Calculated properties

Formula & Space group & Case & Functional & Remark & Result & expt. \\
\hline
intermetallic Nb2Fe3Ga & P63/mmc, no. 194 & - & r2SCAN+SOC & - & magnetocrystalline anisotropy energy per unit volume 0.97 MJ/m³; magneto-crystalline anisotropy energy E_MCA 0.17 meV per magnetic atom & - \\
tetragonal Ru2Ge3 & - & on the r2SCAN structure & G0W0@r2SCAN, plus r2SCAN's shift by spin-orbit coupling & - & theoretical band gap Eg 0.62 eV & band gap 0.34 eV (tetragonal (high-temperature), high-temperature phase, from resistivity, resistivity vs temperature) \\
niobium oxide (NbO2) & P21/c, no. 14 & - & DFT-r2SCAN & - & polaron-renormalized hole effective mass 3.2 m0 & - \\
strontium calcium telluride (Sr3Ca5Te8) & R-3m, no. 166 & - & r2SCAN+rVV10 and r2SCAN & - & polaronic electron mass 0.52 m0 & - \\
yttrium boride (YB6) & Pm-3m, no. 221 & - & optB86b-vdW & - & C12 31.3 GPa; C13 31.3 GPa & - \\
lanthanum iridium fluoride (La4Ir2F) & Fd-3m, no. 227 & 193Ir Mössbauer parameters & DFT-r2SCAN & - & electric quadrupole splitting at the iridium nucleus 0.14 mm/s; principal EFG component Vzz at the Ir site 0.93 ×10²¹ V/m²; EFG asymmetry parameter η at the Ir site 0.00 & - \\
Hf2FeNi & P4/mmm & - & r2SCAN+SOC & - & hafnium orbital moment m_orb for S ∥ c -0.026 Bohr magnetons; nickel orbital moment m_orb for S ∥ c 0.017 Bohr magnetons; Hf orbital moment for magnetization along the a axis -0.017 Bohr magnetons & - \\
calcium iridium silicide (CaIrSi2) & Cmcm, no. 63 & 193Ir Mössbauer parameters & DFT-r2SCAN & - & electric quadrupole splitting at the iridium nucleus 2.66 mm/s; principal EFG component Vzz at the Ir site 15.2 ×10²¹ V/m²; EFG asymmetry parameter η at the Ir site 0.91 & - \\
Sr6Al7O16 & I-43d & at 600 K & DFT-r2SCAN & metallic, and in good metals electrons carry most of the heat; the lattice part leaves out scattering by electrons, so may be too high & κph with boundary scattering for 100 nm grains 1.9 W m-1 K-1; volumetric heat capacity at constant volume 2.32 MJ/(m³ K); heat-capacity-weighted relative anharmonic linewidth (% of phonon frequency) 4.1; third- to second-order force ratio F3/F2 in percent at classical thermal displacements 23 & - \\
I23 Bi12GeO20(110) on R-3m KNdTe2(10-14) & - & - & r2SCAN+rVV10 with HSE06 band edges & 4f levels left out; this method missed its lab check & conduction band lineup (film measured from the substrate) -0.58 eV & - \\
C16H6O10Ti2 & I4122, no. 98 & at 300 K & r2SCAN+rVV10 & - & frequency at 90% cumulative lattice thermal conductivity for 100 nm grains 420 1/cm & - \\
HgMn(SCN)4 & I-4, no. 82 & - & DFT-r2SCAN & - & principal EFG component Vzz at the Hg site 11.0 ×10²¹ V/m²; EFG asymmetry parameter η at the Hg site 0.00; magnitude of CQ(Hg) 103 MHz; highest Hg NQR frequency 51.5 MHz & - \\
orthorhombic BaTiO3 & - & Cl on the O site, site 4e at 0.5 0.24 0.27, in the growth that favours it most & r2SCAN with HSE06 band edges & further charges may be stable; By its imaginary polar vibration the perfect crystal would distort at 0 K, and these numbers are for the undistorted form & defect formation energy at mid-gap 0.65 eV & - \\
Zr50Pt30Cu12B8 glass & - & - & DFT-r2SCAN & a learned potential made the glass; the density missed its lab check & mean coordination by solid-angle shells 11.757; mean bond length by solid-angle shells 2.935 Å & - \\
TiGe2O6 & C2/c, no. 15 & Nb on the Ti site & r2SCAN with HSE06 band edges & further charges may be stable & (0/1+) donor level above the valence band 4.47 eV; (0/1+) donor level below the conduction band 0.66 eV & - \\
Ge4As2Te7 & R-3m, no. 166 & - & r2SCAN+SOC & The undoped crystal's own electrons and holes change the coefficient by 10 μV/K or more up to 10¹⁸ per cm³ at 300 K, up to 10¹⁹ at 600 K and up to 10²⁰ at 900 K, and the second set's often at heavier doping and lower temperature too. Those values hang on the gap, and on giving electrons and holes the same relaxation time. r2SCAN can close a real gap & Seebeck coefficient along a at zero doping and T = 300 K 50 μV K⁻¹; Seebeck coefficient along a at zero doping and T = 600 K 65 μV K⁻¹; Seebeck coefficient along a at zero doping and T = 900 K 44 μV K⁻¹; undoped c-axis Seebeck coefficient at 600 K 251 μV K⁻¹ & - \\